Calculated properties

formula  system  theory  remark  result
an As vacancy near the interface of Al2O3 on cation-terminated In0.5Ga0.5As(001)  2.0 Å into the In0.5Ga0.5As from interface 1, the upper cation-terminated (001) face of In0.5Ga0.5As against Al2O3  r2SCAN  one site in one model; one charge is only metastable; includes a wider rearrangement of the stack; the same calculation in HSE06 missed its lab check  Fermi level position above the In₀.₅Ga₀.₅As VBM where the stable charge state changes between -1 and -3 1.24 eV; Fermi level position above the In₀.₅Ga₀.₅As VBM where the stable charge state changes between -2 and -3 0.96 eV
P on In's site near the interface of pseudomorphic In0.5Ga0.5As on InP(001)  6.8 Å into the InP from interface 1, at a site bonded to 4 P  HISS  one site in one model; one charge is only metastable; the same calculation in HSE06 missed its lab check  Fermi level position above the In₀.₅Ga₀.₅As VBM where the stable charge state changes between 0 and -1 1.47 eV